First-principles data

1. BaZnSe2 (P3m1), at 0.5 GPa: HSE06@PBE calculated energy band gap 1.34 eV
2. monoclinic O2Zr (P21/c), +0.8% biaxial strain in the (010) plane: rigid-ion Morse (force field) elastic strain energy 0.950 meV/atom, mean biaxial stress (tension positive) 1.484 GPa
3. MnTe2 (Pa-3), +3% biaxial strain in the (110) plane: MACE-MPA-0 (machine-learned potential) elastic strain energy 8.548 meV/atom, mean biaxial stress (tension positive) 1.748 GPa
4. tetragonal Ba3O9Sn2Ti (P4/mmm): DFT (r2SCAN) calculated direct band gap 2.401 eV
5. AlPO4 (I-4): SCAN (remark: doubtful: it includes the strain energy of another functional's geometry) ΔE relative to P3121 7.33 meV/atom
6. Bi2SeTe2, 2D form: PBE0@PBE calculated energy band gap 1.90 eV
7. hexagonal GeIrPd (P63/mmc): SCAN N(E) within ~0.2 eV of E_F 0.522 states/eV per atom
8. monoclinic HfN4NbTi2 (P2/m): DFT-PBE (remark: doubtful: it includes the strain energy of another functional's geometry) formation enthalpy -1.50 eV atom⁻¹
9. monoclinic NiO4W (P2/c): DFT (r2SCAN) magnetization M 0.00 μ_B/atom
10. 3R-MoSe2: rev-vdW-DF2 length of lattice vector a 3.306 angstrom, lattice parameter c 19.55 angstrom, mass per unit volume 6.839 g cm⁻³, average nearest-neighbor distance 2.537 angstrom; vs expt.: a = 3.292, c = 19.392 Å (3R); MoSe2 (2H, P63/mmc): density 6.9 g/cm³
11. monoclinic ordered HgTe0.25S0.25Se0.5 (Pm): DFT-PBEsol formation enthalpy -0.15 eV atom⁻¹
12. trigonal Ge2MgO5Pb (P3m1), at 0.5 GPa: rVV10 length of lattice vector a 3.359 angstrom, lattice parameter c 13.71 angstrom, mass per unit volume 5.662 g cm⁻³, average nearest-neighbor distance 2.120 angstrom